Computed values

Within PBE+D3(BJ), ordered MoS₁.₅Te₀.₅ (No. 156) (+4.5% uniaxial strain parallel to [0001]) is found to have a mean atomic volume of 19.5 Å³ per atom.
cubic rubidium lead bromide (No. 221) (under 2 GPa pressure) was studied in r²SCAN, where its mean atomic volume equals 38.2 Å³ per atom.
Within MACE-MPA-0 (machine-learned potential), HfTi₃Ge₂Si₆ (No. 3) ((001) in-plane biaxial strain of -0.75%) is found to have a mean atomic volume of 14.9 Å³ per atom.
Ga5N2As3 (Imm2) (at 3 GPa) was studied in GGA-PBEsol, where its mean atomic volume equals 16.9 Å³ per atom.